We ran PBEsol on a neutral Li vacancy in LiInO2 (space group I41/amd) (under +1.2% of biaxial strain in the (001) plane, 32-atom cell) and found that its mean outward shift of the defect site's first shell of neighbours is 0.119 Å and its largest shift of a host atom is 0.147 Å.

We ran vdW-DF on indium gallium aluminum antimonide (In2Ga3AlSb6) (space group Cm) (remark: doubtful: it includes the strain energy of another functional's geometry) and found that its formation energy is -0.12 eV/atom.

We ran PBEsol+D3 on TlGa3Ge4Te4 (space group Cm) (remark: doubtful: it includes the strain energy of another functional's geometry) and found that its formation energy is -0.16 eV/atom.

We ran LDA on neutral Te on the Sb site (site 2 of 3) in BiSb3S2Te4 (space group P1) (30 atoms per supercell) and found that its mean outward shift of the defect site's first shell of neighbours is 0.113 Å and its largest shift of a host atom is 0.369 Å.

We ran optB88-vdW on a nanosheet of CaAsTe3 (space group R-3) (3-layer slab) and found that its ionization potential is 5.66 eV.

We ran PET-MAD-S 1.6+D3(BJ) (machine-learned potential) on a nanosheet of As2Se3 (space group P2_1/c) (1-layer) and found that its cleavage energy is 0.34 J/m2.

When O incorporated on the N sublattice in zirconium nitride (ZrN) (space group P6_3/mmc) (1 out of 18) is calculated with PBE, the density of states within about 0.4 eV of the Fermi level is 0.281 states/eV per atom.

We ran PBEsol on the (110) surface of CoCu2Ti (space group P4mm) (4.3 Å film) and found that its work function is 4.56 eV.